Computed values

At the r2SCAN+rVV10 level, a surface Zn atom (bonded to 4 O; 1.0 Å below the adsorbate-free surface's top heavy atom; one of 2 alike) beside intact adsorbed SiF4 on non-crystalline InGaZnO4 carrying 6.9 OH per nm² of surface (coverage 0.86 per nm²) (remark: one small patch, and a learned potential made the glass; the surface is metastable, as it has a lower form; a bond of the surface opens) shows a shortest Zn–O bond of 1.86 Å and a largest bond length d(Zn–O) of 2.06 Å.